{"compound": "D019 InTi3", "space_group": "P63/mmc", "method": "r²SCAN with the coupling to phonons", "γ (r2SCAN, with SOC correction if any) [mJ/(mol K²)]": 7.98}
{"compound": "scandium zirconium nitride Sc3Zr5N8", "space_group": "R-3m", "method": "r²SCAN with the coupling to phonons", "γ (r2SCAN, with SOC correction if any) [mJ/(mol K²)]": 16.34}